First-principles data

With LDA, we obtain for SnSi₅ (C2/m) ((100)-plane biaxial strain: +3%) a volume of 23 Å³ per atom.